Q: What does DFT-PBE give for Al₃InN₄ (Pm3̄m)?
A: The mixing energy relative to AlN and InN in the Fm3̄m structure is 264.6 meV per atom.

Q: What does DFT-HSE06 give for a (110) slab of chalcopyrite CuGaSe₂ (slab thickness = 6.0 Å)?
A: The ionization energy is 6.07 eV.